Calculations on Pb2Si3C2Ge3 (R3m) with r2SCAN meta-GGA yield a volume per atom of 20.0 A^3/atom. Calculations on Hf4ZrO10 (C2/m) (at 5 GPa) with DFT (PBEsol) yield a volume per atom of 10.4 A^3/atom. With DFT (PBEsol), we obtain for Al7GaN8 (P3m1) a volume per atom of 10.6 A^3/atom. With DFT (PBE), we obtain for GeSi2O6 (C222) (+0.5% uniaxial strain along [010]) a volume per atom of 15.1 A^3/atom.